First-principles data

[r²SCAN] Mg4Ag5Au (C2/m, No. 12): volume-normalized absorption cross section of a small nanosphere in water (400–700 nm) = 16 μm²/μm³, volume-normalized absorption cross section of a small nanosphere in water (700–1350 nm) = 1.7 μm²/μm³